## hydroxylated bixbyite Y2O3(111) surface with 3.1 bridging OH groups per nm², O atom (in ClMoO2; bonded to Mo) of reacted MoO2Cl2 (split into ClMoO2 (on O and Y) and Cl (on Y)), coverage = 0.52/nm2
r²SCAN+rVV10 results
remark: other products may be lower
bond length d(O-Mo): 1.69 Å
height above the topmost non-hydrogen atom of the adsorbate-free surface: 1.8 Å